gaseous Se(OiPr)2, name: diisopropoxoselenium
functional: ωB97M-V//ωB97X-D3(BJ)
cation relaxation energy (E_relaxed − E_neutral geometry): -0.54 eV

gaseous Ru(CO)2(tBu-dad), name: dicarbonyl(1,4-di-tert-butyl-1,4-diazabutadiene)ruthenium
functional: ωB97M-V//ωB97X-D3(BJ)
remark: a ground state's spin is unsure
cation relaxation energy (E_relaxed − E_neutral geometry): -0.36 eV
energy change of the anion on relaxation from the neutral geometry: -0.11 eV

gaseous NbF5(NMe3), name: pentafluoro(trimethylamine)niobium
functional: ωB97M-V//ωB97X-D3(BJ)
cation relaxation energy, E(relaxed) − E(at neutral geometry), for a cation in loosely bound fragments: -2.27 eV
energy change of the anion on relaxation from the neutral geometry: -0.73 eV